[DFT (r2SCAN)] substitutional Mo on the Ir site at the Σ3 (111)[1-10] symmetric tilt grain boundary of CsCl-type IrAl, one solute per 0.62 nm² of boundary area (remark: not checked against measurements): segregation energy at the most stable site, relative to a substitutional site in bulk IrAl (negative = favorable segregation) = 0.85 eV